Computed values

Calculations on C11H14O3S2 (No. 4) with r2SCAN+rVV10 yield an elastic constant (C44) of 5.4 GPa, an elastic constant (C55) of 5.1 GPa, an elastic constant (C66) of 3.7 GPa, an elastic constant (C15) of -1.5 GPa, an elastic constant (C25) of 1.4 GPa and an elastic constant (C35) of -2.5 GPa.

With r2SCAN+rVV10, we obtain for Sr2YbSbBr3 (No. 123) an energy above hull of 73 meV/atom, a cohesive energy of 3.84 eV/atom, a density of 4.78 g/cm³ and a formation energy with spin-orbit coupling of -1.912 eV/atom.

With r2SCAN+rVV10, we obtain for CaSbTe2F (P4/nmm) a reflectance (450 nm) of 47 %, a reflectance (550 nm) of 52 %, a reflectance (633 nm) of 49 % and a reflectance (650 nm) of 49 %.

Calculations on Li4PdIrO6 (No. 5) with DFT (r2SCAN) yield an electron effective mass of 6.70 m_e.

With r2SCAN+rVV10, we obtain for Cs2MgPo2 (Ibam) an energy above hull of 0.0 meV/atom, a cohesive energy of 2.75 eV/atom, a density of 5.00 g/cm³ and a formation energy with spin-orbit coupling of -1.019 eV/atom.

With DFT (r2SCAN), we obtain for Nb2Ni3Ge (No. 194) a states at the Fermi level per eV per atom of its element (Nb 4d) of 0.75, a states at the Fermi level per eV per atom of its element (Ni 3d) of 0.36, a states at the Fermi level per eV per atom of its element (Ge 4s) of 0.022 and a states at the Fermi level per eV per atom of its element (Ge 4p) of 0.15.

With DFT (r2SCAN), we obtain for MgZn(SO4)2 (P21/c) a distance to the next valence band of 0.00 eV.

Calculations on ZrTi2Ni2Pd2As4 (Pm) with DFT (r2SCAN) yield a formation energy of -0.80 eV/atom.